Calculated properties

formula, space group, method, remark, result
CsTl₂Br₂Cl, "I4/mmm, No. 139", r2SCAN+rVV10, -, theoretical band gap 3.07 eV
Ba₅SrGa₄, "C2/m, No. 12", r²SCAN, -, magnetisation 0.035 T; spin polarisation at Fermi level 13 %
Sc₂RhGa, "P4/mmm, No. 123", r²SCAN, -, field gradient Vzz (Ga) -0.14 ×10²¹ V/m²; field gradient's asymmetry (Ga) 0.00; quadrupole coupling size (Ga) 0.570 MHz; highest NQR line (Ga) 0.285 MHz
Rb₃Sm₂YTe₆, "C2/m, No. 12", r2SCAN+rVV10, 4f levels left out, energy above hull 1 meV/atom; density 5.20 g/cm³
Cs₃La₂NpTe₆, "C2/m, No. 12", HSE06, -, theoretical band gap 1.79 eV
Ba2CrNpS6, C2/m, r²SCAN, -, mean Bader charge (Ba) 1.53 e; mean Bader charge (Cr) 1.44 e; mean Bader charge (Np) 1.99 e; mean Bader charge (S) -1.08 e
MgTiTa, "P4/nmm, No. 129", r²SCAN, -, mean Bader charge (Mg) 0.63 e; mean Bader charge (Ti) 0.45 e; mean Bader charge (Ta) -1.08 e
C₁₁H₁₂Br₂N₂Pd, "P1̄, No. 2", HSE06, -, theoretical least direct gap 2.39 eV; theoretical band gap with spin-orbit coupling 2.32 eV